First-principles data

Calculations on MoSSe [P63mc] with GFN1-xTB (tight binding) (remark: doubtful: it relaxed to a cell whose proportions differ from the given one's by over 8%) yield a total energy with respect to the P3m1-ordered phase of -2.049 meV atom⁻¹.
With DFT-LDA, we obtain for MnCl2 [Fm-3m] (remark: not the ground state) a magnetic moment per atom of 1.7 μB per atom.
With DFT (PBE), we obtain for MnFeGa2F10 [C2/m] (+1.5% biaxial strain parallel to (001)) a V/N of 14 A^3/atom.
With DFT (PBE), we obtain for K2MgCrF6 [I4/mmm] (at 5 GPa) a unit-cell parameter a of 5.583 angstrom, a c-axis length of 8.547 angstrom, a mass density of 3.347 g cm⁻³ and an average distance from each atom to its closest neighbor of 2.131 angstrom.